Computed values

Compound, Space group, Method, Result
barium strontium niobium oxide (Ba₂SrNbO₆), "C2/m, No. 12", r²SCAN, nearest neighbours (Nb–O) 1.99 Å; nearest neighbours (Sr–O) 2.44 Å; nearest neighbours (Ba–O) 2.68 Å
CuPd2PtO6, Cmmm, r²SCAN, elastic constant (C44) 8.6 GPa; elastic constant (C55) 62.7 GPa; elastic constant (C66) 114 GPa